DFT results

With PBE+D3, we obtain for the (0001) face of β-Ge₃N₄ (7.8-Å-thick slab) an ionization energy of 5.90 eV.
Calculations on the (0001) surface of dhcp Co (P63/mmc) (9.9 Å film) with LDA yield a D(E) averaged from about 0.2 eV below to about 0.2 eV above EF of 1.002 states/eV per atom, a spin polarization P close to the Fermi level of -59.10 % and a largest on-site spin moment of 1.661 μB.